{"compound": "gas-phase oxidative addition Rh(Me-amd)(CO)2 + H2 → RhH2(Me-amd)(CO)2", "system": "Me-amd: N,N'-dimethylacetamidinate", "method": "transition-state theory with Eckart tunneling on PW6B95-D3(BJ)//ωB97X-D3(BJ)", "remark": "the same calculation in ωB97M-V missed its lab check on rates; may be far slower at low pressure", "log10 of the bimolecular rate constant in cm³/(molecule·s) at 100 °C (high-pressure limit)": -24.6, "log10 of the bimolecular rate constant in cm³/(molecule·s) at 200 °C (high-pressure limit)": -21.9, "log10 of the bimolecular rate constant in cm³/(molecule·s) at 300 °C (high-pressure limit)": -20.2, "log10 of the bimolecular rate constant in cm³/(molecule·s) at 400 °C (high-pressure limit)": -18.9}
{"compound": "decomposition of surface-bound BHOC(CH3)(CHC(CH3)(O)) to adsorbed acetylacetonate and adsorbed BH on iridium (211)", "system": "acac: acetylacetonate", "method": "rev-vdW-DF2", "B-O bond length in the transition state (breaking bond) [angstrom]": 1.94, "TS imaginary mode frequency with a frozen slab (absolute value) [cm-1]": 310, "net atomic Bader charges summed over the adsorbate in the transition state [e]": -0.15, "zero-point energy correction to the forward activation energy [eV]": -0.06}
{"compound": "surface step TaH* + H* → Ta* + H2* over Si-terminated TaSi2(10-12)", "method": "RPBE//rev-vdW-DF2", "remark": "this method puts whole depositions too far uphill; the surface itself rearranges", "energy of reaction with all species adsorbed separately [eV]": 0.56}
{"compound": "reaction Mo(N(CH3)2)2N* → Mo(N(CH3)2)N* + N(CH3)2* on Mo/N-terminated β-Mo2N(001)", "method": "harmonic transition-state theory on r²SCAN+rVV10//rev-vdW-DF2", "remark": "the same calculation in rev-vdW-DF2 missed its lab check on barriers", "base-10 logarithm of the forward reaction rate constant in s⁻¹ at 200 °C": -2.9, "base-10 logarithm of the forward reaction rate constant in s⁻¹ at 300 °C": 0.0, "base-10 logarithm of the forward reaction rate constant in s⁻¹ at 400 °C": 2.0, "log10 of the reverse rate constant in s⁻¹ at 300 °C, per site at unit coverages": 5.0}